compound & space group & system & theory & remark & principal ²⁷Al hyperfine coupling of smallest magnitude [MHz] & intermediate-magnitude principal value of the ²⁷Al hyperfine tensor [MHz] & principal ²⁷Al hyperfine coupling of largest magnitude [MHz] \\
\hline
alpha-Al2O3 & R-3c & Co on Al's site, charge +1, spin 1/2, about C3 symmetry, nucleus: Al with 6 O at 1.83 to 2.01 Å, 2.64 Å from the atom with the most spin & DFT-HSE06 & the isotropic part lacks core polarization & 5.94 & 5.94 & 10.6 \\
wurtzite AlN & P63mc & Sb on N's site, charge +3, spin 3/2, about C3v symmetry, nucleus: Al with 4 N at 1.87 to 1.98 Å, 1 Sb at 2.54 Å and 3 Al at 2.55 Å, 2.54 Å from the atom with the most spin & DFT-HSE06 & the ground state is unsure; the isotropic part lacks core polarization & -11.8 & -15.3 & -15.3 \\